Simulation summary

According to MS-B86bl, the (010) surface of Pd5Te [C2/m] (7.9 Å film) has a mean density of states in a window of roughly ±0.2 eV centred on EF of 0.694 states/eV per atom.

According to DFT-PBEsol, the ScAgZnAl(110) surface [F-43m] (slab thickness = 4.5 Å) has a mean density of states in a window of roughly ±0.2 eV centred on EF of 0.986 states/eV per atom.

According to GAM, the Ag2Cu7(001) surface [Immm] (slab thickness = 12.5 Å) (remark: doubtful) has a mean density of states in a window of roughly ±0.2 eV centred on EF of 0.328 states/eV per atom.

According to DFT (r2SCAN), B2 ScAu has a mean density of states in a window of roughly ±0.2 eV centred on EF of 0.630 states/eV per atom and an average Fermi velocity of 5.996 10⁵ m/s.